Within DFT (PBE), rhombohedral ErTlS2 in R-3m (remark: 4f moments left out) is found to have a magnetic moment of 0.00 μB/atom.
cubic ZnCo2Zr in Fm-3m was studied in DFT (r2SCAN), where its magnetic moment equals 0.00 μB/atom.